{"compound": "CdMnTe2", "space_group": "Cm", "system": "+2% biaxial strain in the (001) plane, other dimensions held", "method": "r²SCAN", "mean nearest-neighbor separation [Å]": 2.796, "minimum first-shell distance around Te [Å]": 2.765, "d_max from Te to its first coordination shell [Å]": 2.870}